{"formula": "amorphous InGaZnO4 (cooled at 270 K/ps)", "case": "In atom (with a share of the trapped electrons; neighbours O at 2.14, 2.23, 2.24, 2.38 and 2.63 Å; nearest metal In at 2.80 Å; 5.23 Å from the defect) at an O vacancy holding one H (charge -1; as H on metal; the missing O was bonded to 2 In and 2 Ga; nearest metals Ga at 1.8 Å, Ga at 2.3 Å, In at 2.5 Å, Zn at 3.4 Å and In at 3.5 Å)", "xc": "LAK ΔSCF on r2SCAN geometries", "remark": "not checked against measurements; a learned potential made the glass; the structure isn't a minimum in HSE06; it may ionize in a larger cell; metals trap two of the electrons, and in HSE06 such forms are almost never as stable as charge +1; includes a lasting rearrangement of the glass; without the cell's charged background, about 0.2 eV higher per unit of positive charge", "XPS chemical shift ΔEb of the In 3d level relative to its mean in the defect-free film [eV]": -0.14}